Simulation summary

According to rev-vdW-DF2, the reaction N2H4* → 2 NH2* on Mo(110) precovered with 2.9 (CH3)3CN per nm² (1.75 nm² cell) has a N-N distance in the transition state (breaking bond) of 1.79 Å, a magnitude of the transition state's imaginary frequency (rigid slab) of 561 cm-1, a net Bader charge on the adsorbate in the transition state of -0.23 e and a zero-point correction to the forward barrier of -0.09 eV.